DFT results

When Cr3Si-type OsMo$_3$ is calculated with anisotropic Eliashberg theory in PBEsol, the critical temperature within the anisotropic Migdal–Eliashberg formalism is 16.6 K. When it is measured, the superconducting temperature is 12.7 K (A15).